Computed values

Crystal; Case; Theory; Remark; Result
an adlayer of CH3O on Si-terminated Mo5Si3(110); 1.01 nm² cell; rev-vdW-DF2; -; "work function Φ at 6.0 nm⁻² 3.59 eV; mean Bader charge per adsorbate at 6.0 per nm² -0.69 e; work function Φ at 8.0 nm⁻² 3.59 eV; mean Bader charge per adsorbate at 8.0 per nm² -0.71 e; work function Φ at 9.0 nm⁻² 3.44 eV; mean Bader charge per adsorbate at 9.0 per nm² -0.72 e"
amorphous Al2O3 surface with 7.2 F atoms per nm²; reaction MoOCl4 → MoOCl3* + Cl*, 1.11 nm² supercell, gas pressure 10 Pa; transition-state theory on ωB97M-V//r2SCAN+rVV10; "r2SCAN+rVV10 missed its lab check on sticking probabilities; includes a rearrangement of the surface; one patch of a glass that a learned potential made; the product can fall back, so it assumes a further step that takes 1 s; the slab has a lower form; with estimated vibrations"; "log10 of the net turnover frequency in s⁻¹ at 150 °C, neglecting competing reactions -2.3; log10 of the net turnover frequency in s⁻¹ at 250 °C, neglecting competing reactions -3.5; log10 of the net turnover frequency in s⁻¹ at 350 °C, neglecting competing reactions -5.3; log10 of the net turnover frequency in s⁻¹ at 450 °C, neglecting competing reactions -6.6"
reaction SiCH3* → CH3* + Si* on Si-terminated hexagonal MoSi2(10-11); -; harmonic transition-state theory on rev-vdW-DF2; this method missed its lab check on barriers; "log10 k_f(200 °C) in s⁻¹ -3.0; log10 k_f(300 °C) in s⁻¹ -0.3; log10 k_f(400 °C) in s⁻¹ 1.5; log10 of the site-normalized backward rate constant in s⁻¹ at unit coverages, 300 °C 1.0"
polar Pca2₁ Hf0.5Zr0.5O2 containing Y on 6.25% of cation sites together with compensating O-site vacancies on 1.56% of O sites; stress-free, Hf15Zr15Y2O63 SQS supercell, one configuration; HSE06; not checked against measurements; "polycrystalline bulk modulus in the Hill approximation 209 GPa; Hill-averaged shear modulus 104 GPa"
amorphous In-Ga-Zn oxide (In:Ga:Zn = 3:1:2); "In atom (neighbours O at 2.05, 2.14, 2.15, 2.15 and 2.31 Å; nearest metal In at 3.20 Å; 2.2 Å from the defect) at an O vacancy (charge +1; the missing O was bonded to 3 In; nearest metals In at 2.0 Å, In at 2.0 Å, In at 2.2 Å, Ga at 3.5 Å and Zn at 3.7 Å)"; HSE06 on r2SCAN geometries; "a learned potential made the glass; this form is never the stable one in HSE06"; "l = 0 component of the spin population in the atom's PAW augmentation sphere 0.015 electrons; spin-up minus spin-down p occupancy of the atom's PAW sphere 0.011 electrons; d contribution to the atomic spin moment inside the PAW sphere 0.005 electrons"
short-circuited W(110)/Hf0.5Zr0.5O2(001)/W(110) capacitor with a polar Pca2_1 film; 8 cation planes thick, ordered alloy, bcc W strained to fit the film, abrupt single-domain model, polarization counted from cubic fluorite, with 1/2 O removed and 1/2 N added for each outermost cation at its top interface, polarized away from the top interface; LDA on r2SCAN+rVV10 geometries; not checked against measurements; out-of-plane electric field E_z inside the film (negative if antiparallel to P) 1.0 MV/cm
baddeleyite-type hafnium dioxide; Re dopant on a Hf site (Re_Hf), spin magnetic moments of 1 and 2 μB in charge states +2 and +1, respectively; DD-r2SCAN; "the host also self-traps holes; from an extrapolated curve; such barriers missed their lab check, and real ones can be far lower"; height of the crossing point above the initial-state minimum in the configuration coordinate diagram, hole capture at q = +1 0.38 eV
aniline adsorbed on bare β-Ga2O3(010); 0.73 intact molecules per nm²; r2SCAN+rVV10; the surface is metastable, as it has a lower form; "shortest bond from adsorbate N to surface Ga 2.02 Å; d_min(H···O) for N-H···O hydrogen bonds donated by the adsorbate 1.64 Å; largest N-H bond length change, adsorbed minus free molecule 0.063 Å; largest C-N bond length change, adsorbed minus free molecule 0.055 Å; largest change in C–C bond distance upon adsorption 0.016 Å"